HSE06 hybrid DFT predicts that a defect pair of an O vacancy defect and an Y-for-Ge substitution in quartz-type germanium dioxide (charge 0, spin 1/2, about C1 symmetry, nucleus: O with 2 Ge at 1.77 to 1.78 Å and 1 Y at 2.90 Å, 1.78 Å from the atom with the most spin) (remark: this charge is never the stable one) has an integrated p spin density inside the atomic PAW sphere of 0.082 electrons.

HSE06 hybrid DFT predicts that an Au-for-Al substitution in alpha-alumina [R-3c, #167] (charge +1, spin 1/2, about C1 symmetry, nucleus: O with 3 Al at 1.90 to 2.08 Å and 1 Au at 2.01 Å, 2.01 Å from the atom with the most spin) has an integrated p spin density inside the atomic PAW sphere of 0.027 electrons.